Computed values

* LuAlO$_{3}$ (Pnma, #62): HSE06 E$_{form}$ -3.4 eV/atom
* Na$_{8}$HfO$_{6}$ (R$\bar{3}$, #148), (0001) face: r²SCAN (remark: on (0001), C next to Na, H to Na and O) r²SCAN barrier height E$_{b}$ for dissociative chemisorption of gaseous CH$_{4}$ 0.36 eV, DFT-r2SCAN reaction barrier for CH$_{4}$ dissociation from the adsorbed molecular precursor 0.45 eV, r2SCAN saddle-point energy for CH$_{4}$ dissociation 0.36 eV